Computed values

compound & system & functional & remark & result \\
\hline
transition state for diffusion of F into the Al-terminated θ-CuAl2(001) surface & 5.5 F/nm² (4/cell), weakest-bound adatom, surface ↔ subsurface (≤ 2.15 Å deep), most stable site of each, rest on the surface & rev-vdW-DF2 & the saddle leads to a state with another adatom moved & maximum displacement of a substrate atom due to all F atoms in the supercell 0.77 angstrom; total host strain energy E_strain from all F atoms in the cell 1.20 eV \\
Si & Au_Si-S_Si associate, M_tot = 1 μ_B at q = 0, M_tot = 0 μ_B at q = -1 & HSE06 & - & ΔQ (0/-1) 2.24 amu^½ Å; ΔR_max between charge states 0 and -1 0.12 angstrom \\